Calculated properties

formula; symmetry; case; theory; remark; result
MoN; Pnma; W migration by the vacancy mechanism, on Mo's site, paired with a vacancy of Mo, axes b < c < a; optB86b-vdW on r²SCAN geometries; "not checked against measurements; the perfect host can distort, which makes this less sure; activation energies built on it missed their lab check"; "activation energy for migration in the [100] direction 2.98 eV; upper bound on the migration barrier for three-dimensional diffusion 3.17 eV; highest transition-state energy among the impurity hops, referenced to the ground-state impurity–vacancy complex 2.58 eV"
YF3(010); -; reaction Y(NMe2)3* → Y vacancy + Y(NMe2)3(g) at a top Y atom (originally bonded to 8 F), 1.66 nm² cell; ωB97M-V//r²SCAN+rVV10; "not checked against measurements; a state may be metastable"; etch product desorption energy 4.71 eV
the gas-phase dissociation Rh(CO)(CNMe) → Rh(CNMe) + CO; -; CNMe: methyl isocyanide; PBE0-D3(BJ)//ωB97X-D3(BJ); not checked against measurements; D_0 1.92 eV
amorphous InGaZnO4 of low density (4.75 g/cm³); -; "Ga atom (bonded to 4 O; 2.92 Å from the defect) at interstitial H (charge -1; as a hydroxyl; nearest metals Zn at 2.5 Å, In at 2.7 Å, In at 2.7 Å, Ga at 2.9 Å and Ga at 3.6 Å)"; LAK on r²SCAN geometries; "such values missed their lab check; a learned potential made the glass; it may ionize in a larger cell; metals trap two of the electrons, and in HSE06 such forms are almost never as stable as charge +1"; ⁷¹Ga quadrupole coupling constant (C_Q) 23.3 MHz
AlHI2 adsorbed on Al/Ir-terminated IrAl(110); -; -; RPBE//rev-vdW-DF2; "the same calculation in rev-vdW-DF2 missed its lab check on binding energies; a bond is so stretched that an adsorbate may be little more than its pieces; some starts fell apart, so it may be short-lived"; "harmonic free energy of adsorption at 10 Pa and 200 °C -1.04 eV; harmonic free energy of adsorption at 10 Pa and 300 °C -0.78 eV; harmonic free energy of adsorption at 10 Pa and 400 °C -0.51 eV"
CaRhIn4; Pmma, #51; r2SCAN structure, axes b < c < a; PBEsol + Boltzmann transport with a constant mean free path; the same calculation in r2SCAN missed its lab check; "weak-field ordinary Hall coefficient at 295 K with the magnetic field along the a axis 7.25 ×10⁻¹⁰ m³/C; ordinary low-field Hall coefficient R_H for B ∥ b at 295 K (negative for electrons) 4.77 ×10⁻¹⁰ m³/C; ordinary part of the weak-field Hall coefficient at 295 K for H//c (R_H < 0 if electron-like) 9.77 ×10⁻¹⁰ m³/C; ordinary Hall coefficient R_0 in the weak-field limit at 295 K, averaged over directions (negative for electron-like carriers) 7.26 ×10⁻¹⁰ m³/C"
F⁻ production by DEA to gas-phase OsOF4 with OsOF3 as the neutral fragment; -; -; B2GP-PLYP-D3(BJ)//ωB97X-D3(BJ); not checked against measurements; 0 K thermochemical threshold energy 0.39 eV
gas-phase reaction GeH2 → Ge + H2; -; -; CCSD(T)//PBE0-D3(BJ); not checked against measurements; ΔrH(298 K) 121.1 kJ/mol
Ir(111) (clean surface); -; I atom (bonded to Hf, and to 3 Ir of the surface) of intact adsorbed HfI4, coverage 0.98 per nm²; r²SCAN ΔSCF on r²SCAN+rVV10 geometries; "its lab check passed, but had no case like this; partly dissociated, with a bond stretched by over 18%; at best metastable, as a reacted form is lower"; binding energy E_b of the iodine 3d5/2 level with respect to the Fermi energy after calibration to one experimental line 619.98 eV
loss of one ligand from Cu(acac)2* to give Cu(acac)* + acac* on Cu(111); -; acac: acetylacetonate; rev-vdW-DF2; this method missed its lab check; "E_TS − E_IS, with the adsorbed reactant as initial state 0.10 eV; TS energy vs. gas-phase reactant -1.44 eV"
c-BN; -; oxygen dopant on a nitrogen site, net spin 0 μB at charge +1 and 1 μB at charge 0; HSE06; one charge is never the lowest (negative U); "generalised configuration coordinate offset ΔQ between the +1 and 0 charge states 1.49 amu^½ Å; max. atomic displacement, +1/0 0.33 Å"
gas-phase reaction IrCp(chd) + H2 → IrH(chd) + CpH; -; chd: 1,3-cyclohexadiene; CCSD(T)//PBE0-D3(BJ); "not checked against measurements; the saddle lies below the separated products; oxidative addition wasn't searched"; enthalpy of activation at 298 K (one step, relative to separated reactants) 154.3 kJ/mol
cleavage of hydrogen from surface-bound C2H5, with C2H4 and H both staying adsorbed, on NbSi2(10-12) terminated by silicon; -; -; r²SCAN+rVV10//rev-vdW-DF2; "the same calculation in rev-vdW-DF2 missed its lab check; the barrier may be too low, as DFT didn't follow the whole path"; E_TS − E_IS, with the adsorbed reactant as initial state 1.61 eV
amorphous In-Zn oxide (In:Zn = 1:5); -; "H atom (neighbours Zn at 1.84 Å (which has 4 O), In at 2.00 Å (4 O); nearest O at 2.60 and 2.72 Å) at an O vacancy holding one H (charge 0; as H on metal; the missing O was bonded to 2 In and 1 Zn; nearest metals In at 2.3 Å, Zn at 2.5 Å, Zn at 2.6 Å, In at 2.7 Å and In at 2.8 Å)"; LAK on r²SCAN geometries; "not checked against measurements; a learned potential made the glass; the structure isn't a minimum in HSE06; this form is never the stable one in HSE06"; "¹H isotropic hyperfine coupling constant 66.8 MHz; ¹H HFCC (smallest-magnitude principal component) 64.0 MHz; principal value of A(¹H) with the second-largest magnitude 65.0 MHz; ¹H hyperfine interaction along the principal axis of strongest coupling 71.5 MHz"
Cu5Sn2S7; C2, #5; r2SCAN structure, axes b < c < a; r²SCAN + spin-orbit coupling + Boltzmann transport with a constant relaxation time; the same calculation in r2SCAN missed its lab check on Hall coefficients for a constant mean free path; ordinary Hall coefficient R_0 in the weak-field limit at 295 K, averaged over directions (negative for electron-like carriers) 13.5 ×10⁻¹⁰ m³/C
a 5-atom Ru cluster on bare RuO2(110); -; lowest form found, unreacted with the surface; PBEsol; "the same calculation in r2SCAN+rVV10 missed its lab check; the slab's magnetism may be an artefact"; "average adatom–adatom binding energy per atom of the cluster, isolated-adatom reference (positive = attractive) 1.32 eV; energy to remove one atom from the cluster as an isolated adatom 1.71 eV; energy per atom above the bulk-metal reference 1.75 eV; cluster binding energy per atom with respect to atoms in vacuum (> 0 if bound) 6.01 eV"